Simulation summary

At the ωB97X-D3(BJ) level, gaseous RhBr2⁺ (triplet, cation of: rhodium dibromide) (remark: a ground state's spin is unsure) shows a Rh(center)–Br(ligand) distance of 2.236 Å and a Br–Rh–Br valence angle of 92 degrees.